monoclinic Hf2MgS4 in C2/m, monoclinic, (110) facet, film 10.2 angstroms in thickness; v2-sregTM; electronic DOS in a window of about ±0.2 eV centered on the Fermi energy: 0.375 states/eV per atom
tetragonal AlCs2FH4 in P4/mmm, tetragonal; SevenNet-l3i5 (machine-learned potential); bulk elastic modulus: 14 GPa
hexagonal Al3TiZr2 in P6_3/mmc, hexagonal, neutral point defect Zr_Ti, 36 atoms per supercell, pure elements as reference; BEEF-vdW (remark: doubtful: it includes the strain energy of another functional's geometry); defect formation enthalpy ΔH_f: 0.56 eV
orthorhombic Co4IrRu in Amm2, orthorhombic, (010) facet, film 6.5 angstroms in thickness; HSE06; maximum atom-resolved spin moment: 2.187 μB
monoclinic S6TaW2 in Cm, monoclinic; r2SCAN+D3(BJ); electronic DOS in a window of about ±0.2 eV centered on the Fermi energy: 0.286 states/eV per atom
tetragonal TiS2 (titanium disulfide) in I4_1/amd, tetragonal, point defect Fe_Ti, 1 out of 8; LDA (remark: doubtful: the moment doesn't fit the electron count, so bands are partly filled on this k-mesh); M_tot per cell: 1.736 μB; maximum atom-resolved spin moment: 1.399 μB
SnGe7 in P-4m2, Ga substituting for Sn, 1 in 4; GFN1-xTB (tight binding); calculated HOMO-LUMO energy gap ΔE_HL: 0.000 eV
hexagonal CaFe2Ni3 in P6/mmm, hexagonal, point defect Hf_Ca, 1 out of 6; r2SCAN; substitutional energy: 0.00 eV
triclinic Ag3AuS4Sn2Te2 in P1, triclinic; HSE06 (remark: doubtful: it includes the strain energy of another functional's geometry); energy relative to the composition-weighted average of Ag2SnS2Te and Au2SnS2Te in their Cmc21 forms: 10.83 meV per atom
Rb3FeO3 in C2/m, N substituting for O (5-fold site), 1 in 12; r2SCAN+rVV10; substitutional energy: 3.95 eV
YAl in Pm-3m, neutral Al vacancy, 32-atom cell, Al-rich; vdW-DF-cx (remark: doubtful: it includes the strain energy of another functional's geometry); defect formation enthalpy ΔH_f: 1.41 eV
AlB2-type ZrB2 in P6/mmm, Rh substituting for Zr, 1 in 8; r2SCAN; substitutional energy: 4.38 eV
tetragonal Ag2InMg2 in P4/mbm, tetragonal, point defect Zn_In, 1 out of 6; LDA (remark: doubtful); electronic DOS in a window of about ±0.4 eV centered on the Fermi energy: 0.262 states/eV per atom
SiO2 in I-42d, Cd substituting for Si, 1 in 16; SevenNet-0 (machine-learned potential); substitutional energy: 9.97 eV
triclinic C6Hf5Nb4 in P1, triclinic; PBEsol; electronic DOS in a window of about ±0.4 eV centered on the Fermi energy: 0.393 states/eV per atom; energy relative to the composition-weighted average of Hf3C2 and Nb3C2 in their R-3m forms: -14.24 meV per atom
monoclinic Ag2Ba2Ca3 in C2/m, monoclinic; PBEsol; bulk elastic modulus: 21 GPa
monoclinic GeNiV in P2_1/m, monoclinic, (010) facet, film 4.0 angstroms in thickness; HSE06; vacuum work function: 4.67 eV
trigonal ordered Rb0.5K0.5CdAs in P-3m1, trigonal; r2SCAN; average volume per atom: 31.0 Å³ per atom
monoclinic Ca5S6Sr in C2/m, monoclinic, (010) facet, film 12.1 angstroms in thickness; PBEsol; IP: 4.49 eV
Ti2Pt6CuAg3 in Cm; PET-OMAD-S (machine-learned potential); shear modulus (VRH average): 73.00 GPa; Young's modulus (Voigt–Reuss–Hill average): 194.4 GPa; ω_max(Γ) of the simulation cell: 238.3 1/cm; energy relative to the composition-weighted average of TiPt3Ag2 and TiPt3Cu2 in their Cmmm forms: 12.63 meV per atom; Poisson's ratio (Voigt–Reuss–Hill average): 0.332; longitudinal acoustic velocity (polycrystalline average): 4.356 km s⁻¹
tetragonal ordered Mg0.8Zn0.2In in P4/mmm, tetragonal, (101) facet, film 12.6 angstroms in thickness; HSE06 (remark: doubtful: it includes the strain energy of another functional's geometry); surface energy σ: 0.62 J m⁻²
tetragonal GeN8Y6Zn in P-42m, tetragonal, neutral point defect Zn_Y (site 3 of 3), 32-site supercell; HSE12s; calculated largest energy gap near the Fermi level: 0.713 eV; calculated HOMO-LUMO energy gap ΔE_HL: 0.000 eV; M_tot per cell: 1 μB; maximum atom-resolved spin moment: 0.254 μB
rhombohedral Bi2SSe2 in R3m, rhombohedral, freestanding sheet, 2 monolayers; HSE06+D3; m_e*: 0.13 m0
trigonal ordered Ta0.5Nb0.5W1.75Mo0.25 in P3m1, trigonal, point defect Ti_Nb (14-fold site), 1 out of 6; r2SCAN; substitutional energy: 0.06 eV